First-principles data

| crystal | space group | theory | result |
|---|---|---|---|
| DyPd2Si | Pnma | r2SCAN | volume 17 Å³ per atom |
| α″-cadmium arsenide | - | r²SCAN+rVV10 | electrons per atom (filled shells, Cd 4d) 10; band centre from the Fermi level (filled shells, Cd 4d) -8.96 eV; electrons per atom (filled shells, As 4s) 1.8; band centre from the Fermi level (filled shells, As 4s) -10.91 eV; electrons per atom (filled shells, As 4p) 4.6; band centre from the Fermi level (filled shells, As 4p) -2.58 eV |
| Na2Pt(SeO3)2 | C2/m | r²SCAN shifted to the HSE06 gap | onset of direct absorption at 1 per μm 3.85 eV; calculated onset above band gap 0.38 eV; onset of direct absorption at 10 per μm 5.03 eV; direct absorption at 589 nm 0.00 per μm; efficiency of an ideal solar cell 0.5 μm thick by direct absorption 0.5 % |
| Rb3Ce2BiSe6 | C2/m | HSE06 | calculated band gap 3.4 eV |